Simulation summary

rev-vdW-DF2 predicts that Sn on the Nb site in C15 Cr2Nb (1 in 8) (remark: doubtful: it includes the strain energy of another functional's geometry) has a substitution energy E_sub of 0.14 eV.

r2SCAN+rVV10 predicts that a (11-20)-oriented RhCoF6 surface [#148] (7.4 Å film) (remark: doubtful: the reference from which the result counts may be unsound) has a surface formation energy of 1.00 J m⁻².

SevenNet-0 (machine-learned potential) predicts that Y3ScO6 [R-3] has a mean atomic volume of 14.5 A^3/atom.

r2SCAN+D3(BJ)-ATM predicts that the (100) surface of IrSbAs [P21/c] (11.6 Å film) has an ionization potential of 4.93 eV.

MACE-MPA-0 (machine-learned potential) predicts that TaTiO4 [#14] has a Voigt–Reuss–Hill shear modulus of 76.32 GPa, an E_VRH of 202.0 GPa, a Voigt-Reuss-Hill Poisson ratio ν_VRH of 0.323, a polycrystalline longitudinal sound velocity of 6.439 km/s, a polycrystalline transverse sound velocity of 3.291 km/s and an elastic Debye temperature θD of 486.3 K.

r2SCAN gives a (001)-oriented Bi2Ir surface [#12] (11.4 Å film) (remark: doubtful: it includes the strain energy of another functional's geometry) a surface formation energy of 0.53 J m⁻².

HSE06 predicts that the neutral Al vacancy (site 1 of 4) in Al4Cu4Mo3 [#8] (33-atom cell, from the pure elements) (remark: doubtful: it includes the strain energy of another functional's geometry) has a defect formation enthalpy ΔHf of 2.66 eV.

r2SCAN+D3(BJ) gives a (010)-oriented W2Ta3C5 surface [#71] (6.6 Å film) an electron work function of 3.69 eV.

PET-OMat-S (machine-learned potential) gives Al on the Zn site (site 1 of 3) in Zn5Pd4Rh [#123] (1 in 20) a substitution energy E_sub of -0.65 eV.

HSE06 gives As substituting for Se in Ba2RuO2Se2 [C2/m] (12.5% As) (remark: doubtful: the cells may differ in a second way, such as a distortion that only some of them made, so their differences needn't come from the stated change) a calculated widest band gap in the vicinity of the Fermi level of 0.853 eV and a calculated HOMO-LUMO gap of 0.853 eV.

HSE06+D3(BJ) predicts that Se on the Te site (site 5 of 5) in Ti4HfTe10 [#164] (1 in 30) has a DOS within ~0.4 eV of EF of 0.316 states/eV per atom.

r2SCAN gives LaIrAl3 [I4mm] a ΔHf of -0.75 eV/atom.

PBEsol gives Ce2CuO4 [I4/mmm] a mean atomic volume of 12.9 A^3/atom.

PET-OMat-S (machine-learned potential) gives Sn3Pd2RhY2La [#38] a ΔHf of -0.93 eV/atom.

r2SCAN+rVV10 gives Ag on the Sn site in SnPb3Se2Te2 [#99] (1 in 4) an a of 4.397 Å, a c-axis lattice parameter of 12.83 Å, an average distance from the dopant site to its 6 nearest neighbors of 3.123 Å and a relative variation of the volume per atom of -1.658 %.

r2SCAN predicts that a (11-20)-oriented Hf2CSi surface [#194] (6.5 Å film) (remark: doubtful) has a DOS within ~0.2 eV of EF of 0.551 states/eV per atom.

r2SCAN predicts that W on the Zr site in AgPdZr [#129] (1 in 8) has a DOS within ~0.4 eV of EF of 0.445 states/eV per atom.

SevenNet-l3i5 (machine-learned potential) gives a (11-20)-oriented Co2RhMo surface [#156] (6.6 Å film) a surface formation energy of 2.19 J m⁻².

LDA predicts that Li on the Sc site in discandium carbide [#164] (1 in 18) (remark: doubtful: it includes the strain energy of another functional's geometry) has a substitution energy E_sub of 1.45 eV.

LDA gives Rh4YCaGe4 [#65] a DOS within ~0.4 eV of EF of 0.455 states/eV per atom.

LDA predicts that Ti2CoAl2 [I4mm] has a DOS within ~0.4 eV of EF of 0.832 states/eV per atom.

vdW-DF2 gives Pb on the Fe site in ferric arsenate [#31] (1 in 4) (remark: not the ground state) a calculated HOMO-LUMO gap of 0.000 eV.

PBEsol predicts that KFr3Br4 [#65] has an average electron effective mass of 0.33 m_e.

GW (G0W0 from r2SCAN) predicts that ZnMgSSe [#6] has a calculated Eg of 3.63 eV.